DFT results

| formula | symmetry | theory | energy of mixing from Zr and Al in the Fm-3m structure [meV/atom] |
|---|---|---|---|
| Zr3Al | Pm-3m | PET-MAD-S 1.6 (machine-learned potential) | -362.4 |
| L12 ZrAl3 | Pm-3m | PET-MAD-S 1.6 (machine-learned potential) | -520.9 |